Computed values

[PET-MAD-S 1.6 (machine-learned potential)] MgBeH2F2 (#5) (remark: doubtful: the cell and its end members may not have kept one structure): energy relative to the composition-weighted average of BeHF and MgHF in their I212121 forms = -15.36 meV per atom
[PET-MAD-S 1.6 (machine-learned potential)] MgBe3H4F4 (#5) (remark: doubtful: the cell and its end members may not have kept one structure): energy relative to the composition-weighted average of BeHF and MgHF in their I212121 forms = -4.267 meV per atom